First-principles data

PET-OMAD-S (machine-learned potential) predicts that Ru$_4$NbTa$_2$Ti (Cmmm) has a shear modulus (Hill average) of 71.95 GPa and a Young's modulus (Hill average) of 196.3 GPa.
GGA-PBE predicts that a 2D form of PtNiO$_4$ (+4% biaxial strain in its plane) has an ionization potential of 7.26 eV.
GGA-PBE gives ordered Zn$_{0.5}$Cd$_{0.5}$Sn$_2$O$_3$ (Cm) a volume of 17.9 Å³/atom.
GFN1-xTB (tight binding) gives 2H-Si$_{0.5}$Ge$_{0.5}$ an energy relative to the Cm structure of 30.81 meV/atom.